- SiHN(C(CH3)(NCH3))(CH3) adsorbed on Ru/Si-terminated CsCl-type RuSi(110): optB88-vdW//rev-vdW-DF2 (remark: the same calculation in rev-vdW-DF2 missed its lab check) energy of formation from CH<sub>4</sub>(g), NH<sub>3</sub>(g), SiH<sub>4</sub>(g) and H<sub>2</sub>(g) 2.28 eV
- AlH(CH3)2F adsorbed on Al/Rh-terminated RhAl(110): r2SCAN+rVV10//rev-vdW-DF2 (remark: the same calculation in rev-vdW-DF2 missed its lab check; a pose with a barely broken bond is lower; some starts fell apart, so it may be short-lived) formation energy relative to Al(s), CH<sub>4</sub>(g), HF(g) and H<sub>2</sub>(g) -2.16 eV
- CH<sub>3</sub>C(C)CH<sub>3</sub>* on Al/Co-terminated CoAl(110): optB88-vdW//rev-vdW-DF2 (remark: the same calculation in rev-vdW-DF2 missed its lab check) formation energy referenced to gas-phase CH<sub>4</sub> and H<sub>2</sub> 2.77 eV
- cyclo[CCHCH(O)CH<sub>2</sub>CH<sub>2</sub>CH]* on W(110): rev-vdW-DF2 (remark: this method missed its lab check) energy of formation from H<sub>2</sub>O(g), CH<sub>4</sub>(g) and H<sub>2</sub>(g) 3.51 eV
- adsorbed CH<sub>3</sub>CH<sub>2</sub>C on Ir(111): rev-vdW-DF2 (remark: this method missed its lab check) formation energy referenced to gas-phase CH<sub>4</sub> and H<sub>2</sub> 1.17 eV
- Mo(cyclo[CCHCHCHCH]) adsorbed on Mo/N-terminated β-Mo2N(001): optB88-vdW//rev-vdW-DF2 (remark: the same calculation in rev-vdW-DF2 missed its lab check) formation energy, ΔE<sub>form</sub>, using solid Mo, CH<sub>4</sub> gas and H<sub>2</sub> gas as references 5.55 eV
- one added water molecule (whole or as two hydroxyls) in amorphous Ga-Zn oxide (Ga:Zn = 2:1), at a site beside a void where it rests at charge 0 as two hydroxyls, with O bonded to Zn at 2.03 Å, Zn at 2.10 Å, Zn at 2.11 Å, and O bonded to Ga at 1.88 Å, Zn at 2.09 Å, Fermi level at the conduction band minimum, against water vapour: r²SCAN (remark: a learned potential made the glass; not checked against measurements, and a related check on crystals missed; without dispersion; one site in one model) energy of formation for charge state 0 -0.92 eV
- Co(tmeda)Cl adsorbed on Co/Si-terminated CoSi(100) precovered with 16.6 Si per nm², 1.56 nm² cell, tmeda: tetramethylethylenediamine: optB88-vdW//rev-vdW-DF2 (remark: the same calculation in rev-vdW-DF2 missed its lab check on clean surfaces; an adsorbed state may be short-lived) formation energy E<sub>f</sub> with respect to solid cobalt and gaseous CH<sub>4</sub>, NH<sub>3</sub>, HCl and H<sub>2</sub> 2.63 eV
- N on O's site in amorphous InGaZnO4 of low density (5.24 g/cm³), at an O site originally bonded to Ga at 1.86 Å, Ga at 1.88 Å, Zn at 2.04 Å, Fermi level at the conduction band minimum, against ½N2 and ½O2: HSE06 (relaxed in HSE06) (remark: a learned potential made the glass; not checked against measurements, and a related check on crystals missed; one site in one model) energy of formation for charge state +1 5.67 eV, energy of formation for charge state 0 4.33 eV, energy of formation for charge state -1 3.60 eV
- Al(N(CH<sub>3</sub>)<sub>2</sub>)(CH<sub>3</sub>) fragment on the aluminum-terminated Al<sub>3</sub>Ta(110) surface: rev-vdW-DF2 (remark: this method missed its lab check) formation energy relative to Al(s), CH<sub>4</sub>(g), NH<sub>3</sub>(g) and H<sub>2</sub>(g) 0.72 eV
- an interstitial N2 molecule in amorphous In-Ga oxide (In:Ga = 1:5), at a site beside a void where it rests at charge 0 as an N2 molecule, with N bonded to no metal, and N bonded to no metal, Fermi level at the conduction band minimum, against N2 gas: HSE06 (relaxed in HSE06) (remark: a learned potential made the glass; not checked against measurements; without dispersion; one site in one model) energy of formation for charge state 0 0.87 eV
- Ti(cyclo[CCHCHCHCH]) adsorbed on Si-terminated C54-TiSi2(111): RPBE//rev-vdW-DF2 (remark: the same calculation in rev-vdW-DF2 missed its lab check) formation energy, ΔE<sub>form</sub>, using solid Ti, CH<sub>4</sub> gas and H<sub>2</sub> gas as references 5.23 eV
- SiH<sub>3</sub> adsorbed on the Si-terminated CoSi<sub>2</sub>(111) surface: optB88-vdW//rev-vdW-DF2 (remark: the same calculation in rev-vdW-DF2 missed its lab check) formation energy referenced to gas-phase SiH<sub>4</sub> and H<sub>2</sub> -0.81 eV
- O vacancy in the vicinity of the a-InGaZnO<sub>4</sub>/a-Al<sub>2</sub>O<sub>3</sub> interface, at a depth of 0.2 Å in amorphous InGaZnO<sub>4</sub> from interface 1, with 1 Al, 1 Ga and 1 Zn nearest neighbors, E<sub>F</sub> = E<sub>VBM</sub> of a-InGaZnO<sub>4</sub>, relative to molecular O<sub>2</sub>: HISS (remark: one site in one model; not checked against measurements) formation energy for a defect charge of +1 1.20 eV, formation energy for a defect charge of 0 3.90 eV
- cyclo[C(CC)CHCHC(CH<sub>2</sub>)CHCH]* on Ru(0001): rev-vdW-DF2 (remark: this method missed its lab check) formation energy referenced to gas-phase CH<sub>4</sub> and H<sub>2</sub> 7.92 eV
- RhCp(CO) adsorbed on Rh(211): rev-vdW-DF2 (remark: this method missed its lab check; some starts fell apart, so it may be short-lived) formation energy relative to Rh(s), CH<sub>4</sub>(g), H<sub>2</sub>O(g) and H<sub>2</sub>(g) 4.49 eV